Within HSE06 on r2SCAN geometries, an O atom (bonded to 1 In, 1 Ga and 1 Zn; 3.25 Å from the defect) at interstitial H (charge -1; as a hydroxyl; nearest metals Ga at 2.3 Å, Ga at 2.4 Å, In at 2.5 Å, Ga at 2.6 Å and In at 2.9 Å) in amorphous In-Ga-Zn oxide (In:Ga:Zn = 1:2:1) (remark: such values missed their lab check; a learned potential made the glass; metals trap two of the electrons, and in HSE06 such forms are almost never as stable as charge +1; includes a lasting rearrangement of the glass; the sign means little, as η is near 1) is found to have a ¹⁷O NMR quadrupolar coupling parameter C_Q of -4.76 MHz.

An O atom (bonded to 3 Ga at 1.87 to 1.92 Å) in amorphous InGaO_x (In/Ga = 1/5) (no defects, quench #3) was studied in r2SCAN (remark: such values missed their lab check; a learned potential made the glass), where its ¹⁷O NMR quadrupolar coupling parameter C_Q equals 5.37 MHz and its quadrupolar asymmetry equals 0.39.

Within LAK on r2SCAN geometries, an O atom (bonded to 4 Ga; to 3 Ga without the defect; 3.77 Å from the defect) at an O vacancy with one H 2.4 Å away (charge -1; as H on metal; the missing O was bonded to 4 Ga; the metals nearest to the vacant site are Ga at 1.2 Å, Ga at 1.5 Å, Ga at 3.2 Å, Ga at 3.4 Å and Ga at 3.4 Å) in amorphous Ga2O3 (remark: such values missed their lab check; a learned potential made the glass; metals trap two of the electrons) is found to have a ¹⁷O NMR quadrupolar coupling parameter C_Q of 2.59 MHz.

Within r2SCAN, an O atom (bonded to 2 In and 1 Ga; 3.47 Å from the defect) at interstitial H (charge +1; as a hydroxyl; nearest metals In at 2.5 Å, Ga at 2.5 Å, Ga at 2.7 Å, Ga at 3.1 Å and Ga at 3.1 Å) in amorphous In-Ga oxide (In:Ga = 1:1) (remark: such values missed their lab check; a learned potential made the glass; includes a lasting rearrangement of the glass) is found to have a ¹⁷O NMR quadrupolar coupling parameter C_Q of 4.92 MHz and a quadrupolar asymmetry of 0.48.

An O atom (bonded to 2 Ga and 1 Zn; 2.87 Å from the defect) at an O vacancy holding one H (charge +1; as H on metal; the missing O was bonded to 1 Ga and 3 Zn; nearest metals Zn at 1.7 Å, Zn at 2.1 Å, Ga at 2.7 Å, Zn at 2.7 Å and Ga at 3.5 Å) in non-crystalline In–Ga–Zn oxide with [In]:[Ga]:[Zn] = 1:3:6 was studied in r2SCAN (remark: such values missed their lab check; a learned potential made the glass), where its ¹⁷O NMR quadrupolar coupling parameter C_Q equals 5.15 MHz and its quadrupolar asymmetry equals 0.79.

An O atom (bonded to 3 In and 1 Ga; 3.92 Å from the defect) at interstitial H (charge -1; as a hydroxyl; nearest metals Ga at 2.4 Å, In at 2.6 Å, In at 2.7 Å, In at 2.7 Å and In at 3.2 Å) in non-crystalline In–Ga–Zn oxide with [In]:[Ga]:[Zn] = 10:1:1 was studied in r2SCAN (remark: such values missed their lab check; a learned potential made the glass; metals trap two of the electrons, and in HSE06 such forms are almost never as stable as charge +1; includes a lasting rearrangement of the glass), where its ¹⁷O NMR quadrupolar coupling parameter C_Q equals -2.74 MHz and its quadrupolar asymmetry equals 0.25.

An O atom (of a hydroxyl; neighbours Ga at 1.97 Å (which has 4 O), In at 2.34 Å (5 O), In at 2.64 Å (6 O); H at 0.986 Å; 0.99 Å from the defect) at an O vacancy holding two H (charge +2; as one H on metal and a hydroxyl; the missing O was bonded to 2 In and 2 Ga; nearest metals Ga at 1.8 Å, In at 2.4 Å, Ga at 2.4 Å, In at 2.4 Å and Ga at 3.4 Å) in amorphous InGaO_x (In/Ga = 3/1) was studied in HSE06 on r2SCAN geometries (remark: such values missed their lab check; a learned potential made the glass; the sign means little, as η is near 1), where its ¹⁷O NMR quadrupolar coupling parameter C_Q equals 5.23 MHz and its quadrupolar asymmetry equals 0.94.

An O atom (bonded to 1 In, 1 Ga and 1 Zn; to 1 In, 1 Ga and 2 Zn without the defect; 2.80 Å from the defect) at an O vacancy (charge +2; the missing O was bonded to 2 In, 1 Ga and 1 Zn; nearest metals Ga at 2.1 Å, Zn at 2.4 Å, In at 2.4 Å, In at 2.7 Å and Ga at 3.0 Å) in amorphous In-Ga-Zn oxide (In:Ga:Zn = 2:1:2) was studied in LAK on r2SCAN geometries (remark: such values missed their lab check; a learned potential made the glass; includes a lasting rearrangement of the glass), where its ¹⁷O NMR quadrupolar coupling parameter C_Q equals 3.60 MHz.

Within LAK on r2SCAN geometries, an O atom (bonded to 4 In; 2.70 Å from the defect) at interstitial H (charge -1; as H on metal; nearest metals Zn at 1.8 Å, In at 2.0 Å, Zn at 2.8 Å, Zn at 3.0 Å and In at 3.0 Å) in amorphous InZnO_x (In/Zn = 1/2) (remark: such values missed their lab check; a learned potential made the glass; usually not the lowest form at this charge; the sign means little, as η is near 1) is found to have a ¹⁷O NMR quadrupolar coupling parameter C_Q of -1.72 MHz.

Within r2SCAN, an O atom (bonded to 2 Ga and 2 Zn; 3.64 Å from the defect) at interstitial H (charge -1; as H on metal; nearest metals Zn at 1.6 Å, Zn at 1.8 Å, Ga at 2.9 Å, Zn at 3.2 Å and Zn at 3.3 Å) in amorphous Ga-Zn oxide (Ga:Zn = 1:1) (remark: such values missed their lab check; a learned potential made the glass; usually not the lowest form at this charge; the sign means little, as η is near 1) is found to have a ¹⁷O NMR quadrupolar coupling parameter C_Q of -2.49 MHz and a quadrupolar asymmetry of 0.95.

An O atom (bonded to 1 In, 1 Ga and 2 Zn; 2.49 Å from the defect) at an O vacancy holding one H (charge +1; as H on metal; the missing O was bonded to 3 In; nearest metals In at 2.0 Å, In at 2.1 Å, In at 2.3 Å, Zn at 2.8 Å and Ga at 3.3 Å) in non-crystalline In–Ga–Zn oxide with [In]:[Ga]:[Zn] = 3:1:1 was studied in LAK on r2SCAN geometries (remark: such values missed their lab check; a learned potential made the glass; includes a lasting rearrangement of the glass), where its ¹⁷O NMR quadrupolar coupling parameter C_Q equals 2.49 MHz.

Within LAK on r2SCAN geometries, an O atom (bonded to 3 Ga; 2.63 Å from the defect) at an O vacancy holding two H (charge +2; as one H on metal and a hydroxyl; the missing O was bonded to 2 Ga and 1 Zn; nearest metals Ga at 1.9 Å, Ga at 2.2 Å, Zn at 2.6 Å, Ga at 3.0 Å and Ga at 3.6 Å) in non-crystalline In–Ga–Zn oxide with [In]:[Ga]:[Zn] = 1:4:1 (remark: such values missed their lab check; a learned potential made the glass) is found to have a ¹⁷O NMR quadrupolar coupling parameter C_Q of 4.84 MHz.

An O atom (bonded to 1 Ga and 3 Zn; 2.95 Å from the defect) at an O vacancy holding two H (charge +2; as one H on metal and a hydroxyl; the missing O was bonded to 1 Ga and 3 Zn; nearest metals Ga at 1.7 Å, Zn at 2.3 Å, Zn at 2.8 Å, Zn at 3.0 Å and Zn at 3.4 Å) in amorphous Ga-Zn oxide (Ga:Zn = 1:2) was studied in LAK on r2SCAN geometries (remark: such values missed their lab check; a learned potential made the glass), where its ¹⁷O NMR quadrupolar coupling parameter C_Q equals -3.70 MHz.

Within r2SCAN, an O atom (bonded to 1 In and 3 Zn; to 1 In and 2 Zn without the defect; 3.12 Å from the defect) at an O vacancy (charge 0; the missing O was bonded to 1 In and 3 Zn; nearest metals Zn at 1.7 Å, In at 1.8 Å, Zn at 2.1 Å, Zn at 2.2 Å and Zn at 3.2 Å) in amorphous InZnO_x (In/Zn = 1/5) (remark: such values missed their lab check; a learned potential made the glass; includes a lasting rearrangement of the glass) is found to have a ¹⁷O NMR quadrupolar coupling parameter C_Q of 4.07 MHz and a quadrupolar asymmetry of 0.53.

An O atom (bonded to 3 In and 1 Zn at 1.93 to 2.39 Å) in amorphous InZnO_x (In/Zn = 2/1) (no defects, quench #5) was studied in r2SCAN (remark: such values missed their lab check; a learned potential made the glass), where its ¹⁷O NMR quadrupolar coupling parameter C_Q equals 2.65 MHz and its quadrupolar asymmetry equals 0.54.

An O atom (bonded to 2 Ga and 1 Zn at 1.86 to 1.97 Å) in amorphous GaZnO_x (Ga/Zn = 2/1) (no defects, quench #6) was studied in HSE06 on r2SCAN geometries (remark: such values missed their lab check; a learned potential made the glass), where its ¹⁷O NMR quadrupolar coupling parameter C_Q equals 5.52 MHz.

An O atom (bonded to 3 In and 1 Ga at 1.90 to 2.25 Å) in non-crystalline In–Ga–Zn oxide with [In]:[Ga]:[Zn] = 2:3:1 (no defects, quench #8) was studied in r2SCAN (remark: such values missed their lab check; a learned potential made the glass), where its ¹⁷O NMR quadrupolar coupling parameter C_Q equals 2.55 MHz and its quadrupolar asymmetry equals 0.42.

Within LAK on r2SCAN geometries, an O atom (bonded to 1 Ga and 2 Zn; 2.21 Å from the defect) at an O vacancy holding two H (charge +2; as one H on metal and a hydroxyl; the missing O was bonded to 2 Ga and 1 Zn; nearest metals Ga at 1.7 Å, Zn at 2.0 Å, Ga at 2.9 Å, Zn at 3.0 Å and Ga at 3.3 Å) in amorphous GaZnO_x (Ga/Zn = 1/5) (remark: such values missed their lab check; a learned potential made the glass; the sign means little, as η is near 1) is found to have a ¹⁷O NMR quadrupolar coupling parameter C_Q of -3.88 MHz.

Within r2SCAN, an O atom (bonded to 1 In and 2 Ga at 1.82 to 2.22 Å) in amorphous InGaO_x (In/Ga = 1/2) (no defects, quench #6) (remark: such values missed their lab check; a learned potential made the glass) is found to have a ¹⁷O NMR quadrupolar coupling parameter C_Q of 4.98 MHz and a quadrupolar asymmetry of 0.74.

An O atom (bonded to 2 In, 1 Ga and 1 Zn at 2.01 to 2.15 Å) in non-crystalline In–Ga–Zn oxide with [In]:[Ga]:[Zn] = 5:1:3 (no defects, quench #6) was studied in r2SCAN (remark: such values missed their lab check; a learned potential made the glass), where its ¹⁷O NMR quadrupolar coupling parameter C_Q equals 2.08 MHz and its quadrupolar asymmetry equals 0.54.

Within HSE06 on r2SCAN geometries, an O atom (bonded to 1 In, 1 Ga and 2 Zn; to 1 In and 3 Zn without the defect; 3.34 Å from the defect) at an O vacancy (charge +2; the missing O was bonded to 4 Zn; nearest metals Zn at 2.0 Å, Zn at 2.1 Å, Zn at 2.1 Å, Zn at 2.3 Å and Ga at 3.3 Å) in amorphous In-Ga-Zn oxide (In:Ga:Zn = 5:1:6) (remark: such values missed their lab check; a learned potential made the glass; the sign means little, as η is near 1) is found to have a ¹⁷O NMR quadrupolar coupling parameter C_Q of 2.51 MHz.

Within HSE06 on r2SCAN geometries, an O atom (bonded to 2 Ga and 1 Zn; 2.49 Å from the defect) at an O vacancy with one H 2.4 Å away (charge -1; as H on metal; the missing O was bonded to 3 In and 1 Ga; the metals nearest to the vacant site are Ga at 1.4 Å, In at 1.9 Å, In at 2.1 Å, In at 2.5 Å and Ga at 3.4 Å) in amorphous form of InGaZnO4 (remark: such values missed their lab check; a learned potential made the glass; it may ionize in a larger cell; metals trap two of the electrons, and in HSE06 such forms are almost never as stable as charge +1) is found to have a ¹⁷O NMR quadrupolar coupling parameter C_Q of 5.72 MHz.

Within LAK on r2SCAN geometries, an O atom (bonded to 1 In and 3 Zn; 2.51 Å from the defect) at an O vacancy (charge 0; the missing O was bonded to 1 Ga and 2 Zn; nearest metals Ga at 1.4 Å, Zn at 1.5 Å, Zn at 2.1 Å, Zn at 3.1 Å and In at 3.5 Å) in non-crystalline In–Ga–Zn oxide with [In]:[Ga]:[Zn] = 2:1:3 (remark: such values missed their lab check; a learned potential made the glass) is found to have a ¹⁷O NMR quadrupolar coupling parameter C_Q of -2.26 MHz.

Within HSE06 on r2SCAN geometries, an O atom (bonded to 2 In and 1 Ga at 1.82 to 2.14 Å) in amorphous InGaO_x (In/Ga = 2/1) (no defects, quench #5) (remark: such values missed their lab check; a learned potential made the glass) is found to have a ¹⁷O NMR quadrupolar coupling parameter C_Q of 5.18 MHz.

Within r2SCAN, an O atom (bonded to 3 In and 1 Zn at 2.10 to 2.20 Å) in amorphous In-Zn oxide (In:Zn = 5:1) (defect-free, quenched sample 6) (remark: such values missed their lab check; a learned potential made the glass; the sign means little, as η is near 1) is found to have a ¹⁷O NMR quadrupolar coupling parameter C_Q of -1.20 MHz and a quadrupolar asymmetry of 0.97.

An O atom (bonded to 2 In and 2 Ga; 2.93 Å from the defect) at interstitial H (charge -1; as a hydroxyl; nearest metals Ga at 2.4 Å, In at 2.7 Å, Ga at 2.8 Å, Ga at 3.0 Å and Ga at 3.0 Å) in non-crystalline In–Ga–Zn oxide with [In]:[Ga]:[Zn] = 3:2:1 was studied in LAK on r2SCAN geometries (remark: such values missed their lab check; a learned potential made the glass; metals trap two of the electrons, and in HSE06 such forms are almost never as stable as charge +1), where its ¹⁷O NMR quadrupolar coupling parameter C_Q equals 2.62 MHz.